Simulation summary

Task: estimate the HSE06 on r2SCAN geometries result for a Zn atom (bonded to 4 O; 2.57 Å from the defect) at interstitial H (charge +1; as a hydroxyl; nearest metals Zn at 2.4 Å, Zn at 2.4 Å, Zn at 2.5 Å, Zn at 2.6 Å and In at 2.6 Å) in amorphous indium-zinc oxide (1:2 In:Zn) (remark: such values missed their lab check; a learned potential made the glass).
Answer: ⁶⁷Zn C_Q 30.6 MHz

Q: What does HSE06 give for interstitial O in orthorhombic Sb2Se3 [Pnma] (with the pure elements as reservoirs) (remark: a lower state may be missing; not checked against measurements)?
A: The formation energy (EF = Eg/2) is -0.50 eV, the most stable charge state with the Fermi level at midgap is -2 e, the formation energy in the +2 charge state with the Fermi level at the valence band maximum is -1.07 eV, the formation energy in the 0 charge state with the Fermi level at the valence band maximum is -0.31 eV and the formation energy in the -2 charge state with the Fermi level at the valence band maximum is 0.94 eV.

Q: What does r2SCAN+rVV10 give for a shorted capacitor of polar (Pca21) Hf0.5Zr0.5O2 (111) between Ru(0001) electrodes (6 cation planes thick, ordered alloy, hcp Ru strained to fit the film, abrupt single-domain model, polarization counted from cubic fluorite, with Zn in place of all the outermost cations and 1 O removed for each outermost cation at its top interface, polarized away from the top interface) (remark: the same calculation in HSE06 missed its lab check)?
A: The φBn at the interface where P points from the electrode into the film is 2.95 eV, the electron barrier Φe at the interface with positive bound polarization charge is 1.98 eV, the depth of the valence-band maximum below the electrode Fermi level (P away from the interface) is 1.62 eV and the hole barrier Φh at the interface with positive bound polarization charge is 2.60 eV.

Task: estimate the transition-state theory on RPBE with PBEsol's prefactor result for one Zr adatom at the A step of Ru(0001), the step with a square microfacet (remark: the same calculation in r2SCAN+rVV10 missed its lab check on barriers).
Answer: k_edge per path for hopping along the step foot (T = 25 °C) 2600 s⁻¹, k_edge per path for hopping along the step foot (T = 100 °C) 170000 s⁻¹, k_edge per path for hopping along the step foot (T = 250 °C) 2e+07 s⁻¹ and k_edge per path for hopping along the step foot (T = 400 °C) 2.8e+08 s⁻¹

Task: estimate the HISS result for a threefold-coordinated Si with two O and one Si neighbours and an unpaired dangling bond, near the SiO2/Si(111) interface (1.4 Å into the amorphous SiO2 from interface 1, total charge 0, reaction: Si-H + H′2 → Si-H′ + HH′) (remark: one path at one site in one model; the same calculation in HSE06 missed its lab check).
Answer: E_rel of the initial state (ref. charge-neutral passivated site alone and free H2) 0.16 eV, relative energy of the transition structure (zero: neutral passivated defect alone + gaseous H2) 2.38 eV and EFS relative to isolated neutral passivated site + H2(g) 0.16 eV

Q: What does binary-encounter-Bethe (BEB) theory on G0W0 levels//ωB97X-D3(BJ) give for gaseous InCl2(NH3) (name: amminedichloroindium) (remark: not checked against measurements)?
A: The 70 eV total electron ionisation (EI) cross-section is 14.9 Å², the 100 eV total electron ionisation (EI) cross-section is 14.4 Å², the 200 eV total electron ionisation (EI) cross-section is 11.4 Å², the 500 eV total electron ionisation (EI) cross-section is 6.75 Å² and the 1000 eV total electron ionisation (EI) cross-section is 4.12 Å².

Q: What does r2SCAN give for an O atom (bonded to 3 Ga; 2.98 Å from the defect) at an O vacancy (charge +2; the missing O was bonded to 1 Ga and 3 Zn; nearest metals Zn at 2.3 Å, Zn at 2.4 Å, Zn at 2.7 Å, Ga at 3.0 Å and Ga at 3.5 Å) in amorphous gallium-zinc oxide (1:2 Ga:Zn) (remark: such values missed their lab check; a learned potential made the glass)?
A: The ¹⁷O NMR quadrupolar coupling parameter C_Q is 5.11 MHz and the ηQ is 0.35.

Task: estimate the HSE06 on r2SCAN+rVV10 geometries result for cubic zinc-blende GaN with 16.7% of the cations substituted by Cr (fully relaxed, single Ga40Cr8N48 SQS) (remark: not checked against measurements; a structure has almost no gap, so the k-mesh may be too coarse).
Answer: relative energy with respect to the wurtzite phase 9.4 meV per formula unit